DFT results

compound, symmetry, case, method, computed band-gap energy [eV]
ordered SnS0.5Se0.5, "Pmn2_1, No. 31", ε_biax = +1% in the (010) plane, HSEsol, 1.14